Q: What does r²SCAN give for the (11-21) surface of NaAg5 (P6/mmm)?
A: The surface energy is 0.77 J/m2.